Simulation summary

crystal  symmetry  system  theory  energy relative to the unstrained structure [meV per atom]  mean in-plane stress (negative in compression) [GPa]
TiGeO4  Cmmm  +1.6% biaxial strain in the (001) plane  optB88-vdW  5.451  5.142